Calculations on the (010) surface of MgZn2Se2Te (Cm) (6.2 Å film) with HSE06 yield an average distance from each atom to its closest neighbor of 2.470 Å, a z_max − z_min of the slab's atomic positions of 4.677 Å and a shortest interatomic contact of 2.389 Å.
Calculations on a substitutional Ge impurity at the As site (Ge_As) in ScAsTe (P4/nmm) (substituted fraction x = 1/8) with optB86b-vdW yield a near-Fermi-level density of states (DOS, window half-width ≈ 0.4 eV) of 0.330 states/eV per atom.
Calculations on a (100)-oriented surface of PdAg8 (I4/mmm) (thickness t = 8.6 Å) with HISS yield a near-Fermi-level density of states (DOS, window half-width ≈ 0.2 eV) of 0.264 states/eV per atom.
Calculations on a substitutional Y impurity at the La site (Y_La) in double perovskite MgLa2GeO6 (substituted fraction x = 1/8) with evGW0@r2SCAN yield a theoretical largest E_g near the Fermi energy of 7.799 eV and a theoretical E_gap (HOMO-LUMO) of 7.799 eV.
With optB86b-vdW, we obtain for a film, in (100) orientation, of CsHSe (~10 Å thick, indexed on the ordered crystal's axes, outermost Cs replaced by Tl) a theoretical band gap of 2.04 eV.
Calculations on a neutral vacancy on the Cl sublattice (V_Cl) (site 1 of 2) in Na2ScAgCl6 (R3) (cell size N_atoms = 30) with PBEsol yield a maximum site-projected spin moment of 0.258 μ_B.
With N12, we obtain for a (100)-oriented surface of Ti2IrSi2 (P4/mbm) (thickness t = 6.1 Å) a surface energy per unit area of 2.73 J/m^2.
With SevenNet-0 (machine-learned potential), we obtain for KReF6 (Fm-3m) an average volume per atom of 23.6 Å^3/atom.
Calculations on a film, in (010) orientation, of LaPTe (~8 Å thick, indexed on the ordered crystal's axes, outermost Te replaced by Se) with r2SCAN yield a CBM depth below vacuum of 4.10 eV.
Calculations on Mn3Fe8Si5 (Pm-3m) with MS-PBEl (remark: doubtful: it includes the strain energy of another functional's geometry) yield a formation energy of -0.38 eV atom⁻¹.
Calculations on WAs2 (Cmc21) with PET-OMat-S (machine-learned potential) yield an average volume per atom of 17.4 Å^3/atom.
Calculations on a substitutional Ru impurity at the Sn site (Ru_Sn) in kesterite-type CZTSe (substituted fraction x = 1/4) with HSE06 (remark: doubtful: it includes the strain energy of another functional's geometry) yield a substitutional energy of 1.68 eV.
Calculations on a (100)-oriented surface of Ni4Zn3Ge (I4/mmm) (thickness t = 7.7 Å) with PBEsol yield a near-Fermi-level density of states (DOS, window half-width ≈ 0.2 eV) of 0.527 states/eV per atom.
With MS-PBEl, we obtain for Nb3S (Pm-3n) a near-Fermi-level density of states (DOS, window half-width ≈ 0.4 eV) of 0.534 states/eV per atom.
Calculations on Ba4Sr4Cu3AgSb4 (P-43m) with r2SCAN+rVV10 (remark: doubtful: it includes the strain energy of another functional's geometry) yield a formation energy of -0.69 eV atom⁻¹.
Calculations on a substitutional Pb impurity at the Sn site (Pb_Sn) in Pd5SnSe (P4/mmm) (substituted fraction x = 1/4) with r2SCAN yield a substitutional energy of 0.78 eV.
Calculations on a neutral Mg vacancy (next to 1 Se and 3 Te) in Mg2Zn3Se4Te (R3m) (40-atom cell, from the pure elements) with r2SCAN (remark: doubtful) yield a formation energy of 3.35 eV.
With PBEsol, we obtain for TiFe2Co5 (I4/mmm) a theoretical band gap of 0.00 eV.
With MACE-MPA-0 (machine-learned potential), we obtain for LiCdTi2Al2Ga2 (Fmm2) a modulus of rigidity (Hill average) of 58.35 GPa, a Young's modulus (Voigt–Reuss–Hill average) of 144.2 GPa, a highest phonon frequency at q = 0 for the cell used in the calculation of 405.2 cm^-1, an E_mix (ref. CdTiAlGa and LiTiAlGa, both Pmm2) of 8.369 meV atom⁻¹, a Poisson's ratio (Hill) of 0.236 and an aggregate compressional wave velocity V_P of 5.659 km/s.
Calculations on CuAgAl2Te4 (I-4) with PBEsol yield a modulus of rigidity (Hill average) of 21.28 GPa, a Young's modulus (Voigt–Reuss–Hill average) of 56.45 GPa, an E_mix (ref. CuAlTe2 and AgAlTe2, both I-42d) of 4.638 meV atom⁻¹, a Poisson's ratio (Hill) of 0.326, an aggregate compressional wave velocity V_P of 3.911 km/s and an aggregate shear-wave velocity V_S of 1.986 km/s.
With r2SCAN, we obtain for an atomically thin sheet of ZrSnSe4 (Pmn2_1) (layer count 3) a near-Fermi-level density of states (DOS, window half-width ≈ 0.2 eV) of 0.186 states/eV per atom.
With MS1, we obtain for a (110)-oriented surface of YNpSb2 (P4/mmm) (thickness t = 6.1 Å) a near-Fermi-level density of states (DOS, window half-width ≈ 0.2 eV) of 0.336 states/eV per atom, a spin polarization near the Fermi level of 89.54 % and a maximum site-projected spin moment of 3.856 μ_B.
Calculations on FePt3Ni4 (Immm) with PBEsol yield a bulk modulus B_0 of 240 GPa.
With PBEsol+SOC, we obtain for the (001) surface of Co2PtNi8 (C2/m) (5.4 Å film) a magnetization M of 0.88 μ_B/atom.